Computed values

Calculations on the (112) surface of Ti2RuIr2Ge2 (I-42d) with r²SCAN (remark: may be polar) yield a surface energy of 2.16 J/m2.
With r2SCAN+rVV10, we obtain for a trigonal Bi$_4$In$_2$S$_9$(10$\bar{1}$2) slab (P$\bar{3}$c1) a surface energy of 0.48 J/m2.
With r²SCAN, we obtain for the (031) surface of Ni3Ga2Si4 (Immm) (no spin) a surface energy of 1.34 J/m2.
Calculations on a hexagonal ZrMoC$_2$(10$\bar{1}$1) slab (P6$_3$/mmc) with r²SCAN yield a surface energy of 2.79 J/m2.
With r²SCAN, we obtain for a rhombohedral Mg$_3$Ni$_3$Al$_2$(11$\bar{2}$3) slab (R$\bar{3}$m) (spin-restricted) a surface energy of 1.60 J/m2.
With r²SCAN, we obtain for a cubic Hg$_2$Nb$_2$O$_7$(111) slab (Fd$\bar{3}$m) (remark: may be polar) a surface energy of 1.35 J/m2.
Calculations on a monoclinic Sc$_2$TaS$_6$(001) slab (C2/m) with r2SCAN+D4 yield a surface energy of 0.14 J/m2.
Calculations on an orthorhombic Ni$_4$B$_3$(301) slab (spin-restricted) with r²SCAN yield a surface energy of 2.49 J/m2.
Calculations on a rhombohedral Li$_3$Ni$_2$(01$\bar{1}$8) slab (R$\bar{3}$m) with PBEsol yield a surface energy of 0.82 J/m2.
With r²SCAN, we obtain for a trigonal NiCuGa$_3$(01$\bar{1}$2) slab (P3m1) (spin-restricted) a surface energy of 1.19 J/m2.
With r²SCAN, we obtain for the (11-21) surface of In2MoO6 (P321) a surface energy of 0.90 J/m2.
With r2SCAN+rVV10, we obtain for the (101) surface of CoIn3 (P42/mnm) (no spin) a surface energy of 1.15 J/m2.
With r²SCAN, we obtain for a hexagonal HfZrN$_2$(20$\bar{2}$1) slab (P6$_3$/mmc) a surface energy of 2.26 J/m2.
Calculations on a monoclinic TiMo$_7$N$_{12}$(011) slab (Cm) with PBEsol yield a surface energy of 1.94 J/m2.
Calculations on a cubic sodium nitrate(311) slab (P4$_3$32) with r2SCAN+rVV10 yield a surface energy of 0.20 J/m2.
Calculations on the (102) surface of chalcopyrite CuGaS2 (I-42d) with r²SCAN yield a surface energy of 0.61 J/m2.
With r2SCAN+rVV10, we obtain for a hexagonal Rb$_2$Na(21$\bar{3}$0) slab (P6$_3$/mmc) a surface energy of 0.10 J/m2.
Calculations on a tetragonal Cs$_8$(NO$_2$)(N$_3$)$_7$(111) slab (P4$_2$cm) with r²SCAN yield a surface energy of 0.15 J/m2.
Calculations on the (211) surface of ZrGa2Al (P4/mmm) with r²SCAN yield a surface energy of 1.06 J/m2.
Calculations on a rhombohedral HoScReOs$_3$(10$\bar{1}$1) slab (R3m) with r²SCAN yield a surface energy of 2.35 J/m2.
With r²SCAN, we obtain for the (100) surface of PbIr2S4 (Fd-3m) (remark: may be polar) a surface energy of 0.71 J/m2.
With r²SCAN, we obtain for a monoclinic B$_{23}$C$_{18}$N$_{23}$(130) slab (Cm) a surface energy of 1.76 J/m2.
With r²SCAN, we obtain for a monoclinic NaAgGa$_2$O$_4$(201) slab (P2$_1$) a surface energy of 1.10 J/m2.
With r2SCAN+rVV10, we obtain for the (210) surface of RaLaTi2O6 (Pm-3m) a surface energy of 1.59 J/m2.